Fe2 S1 Se1 (P-6m2, #187)
functional: PET-OMAD-S (machine-learned potential)
cell volume per atom: 12.7 Å³ per atom

BiNbTe5 (Pm), on the lattice of TaNbTe5
functional: DFT-PBE
DOS within ~0.2 eV of E_F: 0.728 states/eV per atom

V2CO (R-3m), -4.5% biaxial strain in the (0001) plane, other dimensions held
functional: DFT-PBEsol
average nearest-neighbor distance: 1.975 Å
minimum distance from O to its nearest neighbors: 2.122 Å
maximum first-shell bond length around oxygen: 2.122 Å

Mg1 O4 Zn3 (Pmm2, #25), at 5 GPa
functional: DFT-PBEsol
remark: without LO-TO splitting
highest phonon wavenumber at q = 0 (without LO–TO splitting): 581 cm-1

Mo3 Re1 S8 (Pmm2, #25), -0.5% uniaxial strain along [100]
functional: optB88-vdW
DOS within ~0.4 eV of E_F: 0.236 states/eV per atom

Ge1 O4 Si1 (P312, #149)
functional: MACE-MPA-0+D3(BJ) (machine-learned potential)
cell volume per atom: 16.7 Å³ per atom

tantalum tetratelluride (P4/mcc, #124)
functional: DFT-PBE
second-order elastic constant C44: 12.05 GPa

Ga2 In3 N5 (Cm, #8)
functional: PET-OMat-S (machine-learned potential)
enthalpy of formation: -0.15 eV per atom

Mn1 Pd1 (P4/mmm, #123)
functional: DFT-PBE
remark: doubtful: it includes the strain energy of another functional's geometry
enthalpy of formation: -0.29 eV per atom

Ga1 N2 Sb1 (P-4m2, #115)
functional: PET-OMat-S (machine-learned potential)
remark: doubtful: the cell is unstable against strain in DFT
second-order elastic constant C11: 124.4 GPa
second-order elastic constant C12: 59.09 GPa
second-order elastic constant C13: 98.20 GPa
second-order elastic constant C33: 207.6 GPa
second-order elastic constant C44: -209.5 GPa

cesium titanium(IV) chloride (Fm-3m, #225), at 3 GPa
functional: GW (G0W0 from PBEsol)
theoretical minimum direct energy gap: 4.622 eV

Co3 Fe4 Pt1 (P4/mmm, #123)
functional: revPBE
theoretical band gap: 0.00 eV

MnVAsP (P3m1), at 1.5 GPa
functional: DFT-PBEsol
unit-cell edge length a: 3.171 Å
cell parameter along the c axis: 6.099 Å
mass density: 6.621 g/cc
average nearest-neighbor distance: 2.336 Å

Ge1 Sn1 Te2, two-dimensional structure
functional: revPBE
CBM effective mass: 0.12 mₑ

Ag1 Au1 Mg1 Sn1 (F-43m, #216)
functional: DFT (r2SCAN)
theoretical band gap: 0.00 eV

Ba1 Ca1 Cl2 F2 (R-3m, #166), on the lattice of BaSrF2Cl2
functional: DFT-PBE
average nearest-neighbor distance: 2.813 Å
average distance from the Ca site to its 6 nearest neighbors: 2.611 Å

Mo5 N8 W3 (P3m1, #156), +0.8% uniaxial strain along [0001]
functional: DFT-PBEsol
theoretical band gap: 0.00 eV

Mo1 N2 Ti1 (P-6, #174)
functional: rev-vdW-DF2
DOS within ~0.4 eV of E_F: 0.182 states/eV per atom

LiTaRu2 (Fm-3m)
functional: MACE-MPA-0 (machine-learned potential)
bulk modulus: 170 GPa

Cu7 Li1 O4 (C2/m, #12)
functional: DFT (r2SCAN)
CBM effective mass: 1.84 mₑ

Ru5Cu2Al3 (P2/m)
functional: PET-OMat-S (machine-learned potential)
enthalpy of formation: -0.19 eV per atom

Na2ScBiSb (P4/nmm), +1.6% biaxial strain in the (001) plane
functional: DFT-PBEsol
cell volume per atom: 31.0 Å³ per atom

Cu1 Ge1 In2 O6 (P-6m2, #187)
functional: DFT-PBE
remark: doubtful
DOS within ~0.2 eV of E_F: 0.512 states/eV per atom

Al5 As3 Ga1 P3 (Cm, #8)
functional: PET-OMat-S (machine-learned potential)
bulk modulus: 73 GPa